First-principles data

Pd5Mg6As [Immm, no. 71] by r²SCAN => reflectance (450 nm) 62 %, reflectance (550 nm) 65 %, reflectance (633 nm) 66 %, reflectance (650 nm) 67 %
Pt2YCa [Pmn21, no. 31] by r²SCAN => reflectance (450 nm) 47 %, reflectance (550 nm) 48 %, reflectance (633 nm) 52 %, reflectance (650 nm) 51 %
CoTa2 [I4/mcm, no. 140] by r²SCAN => reflectance (450 nm) 55 %, reflectance (550 nm) 57 %, reflectance (633 nm) 60 %, reflectance (650 nm) 60 %
Y7Ir2Te2 [Imm2] by r²SCAN => reflectance (450 nm) 36 %, reflectance (550 nm) 37 %, reflectance (633 nm) 44 %, reflectance (650 nm) 45 %